Task: estimate the GFN1-xTB (tight binding) result for a 2D slab of ZrPtS₂Se₂ (+3% uniaxial strain along the shortest lattice vector) (remark: doubtful).
Answer: effective mass of electrons 0.64 m_0

Task: estimate the DFT (PBEsol) result for Zr₃TiO₈ in P4̄m2.
Answer: effective mass of electrons 1.20 m_0